1. a-SiO2 functionalized with OH at 4.1 groups/nm², C atom (in a molecule with no bond to the surface; bonded to O and Co; one of 6 alike) of intact adsorbed dicobalt hexacarbonyl tert-butylacetylene, surface concentration Γ = 0.69 nm⁻²: HSE06 ΔSCF on r2SCAN+rVV10 geometries (remark: its lab check passed, but had no case like this; one small patch, and a learned potential made the glass; the surface is metastable, as it has a lower form; less sure, as electrons probably drifted into a level that the hole pulls down) C 1s core-electron binding energy (CEBE) from the adsorbate-free substrate's vacuum level on a scale anchored to one measured line 293.04 eV
2. hydroxylated monoclinic HfO2(-111), with 2.3 terminal OH and 2.3 bridging OH per nm², C atom (in C2H5Zn; bonded to 3 H and C) of the adsorbed product of the step O-H* + ZnEt2 → O-ZnEt* + C2H6, coverage 0.76 per nm²: r2SCAN ΔSCF on r2SCAN+rVV10 geometries (remark: its lab check passed, but had no case like this; the product may have lower forms) C 1s core-electron binding energy (CEBE) from the adsorbate-free substrate's vacuum level on a scale anchored to one measured line 289.45 eV